Calculated properties

ZnHg2BeTe4 (space group R3m) | r2SCAN | average volume per atom 30.5 A^3/atom
AlInSb2 (space group P3m1) | LDA | average volume per atom 31.0 A^3/atom
Co3IrNi2 (space group P2/m) | r2SCAN | formation enthalpy 0.02 eV per atom
IrCo2TiSi5 (space group P3m1) | HSE03 | DOS near E_F (about ±0.2 eV) 0.382 states/eV per atom